Benchmark for potassium Kurrol's salt (KPO3) (P21/c)

Formation energy. In the lab it is -1246 kJ/mol, or -2.583 eV/atom (formation enthalpy, monoclinic). Calculations give -2.45 eV/atom with DFT-r2SCAN.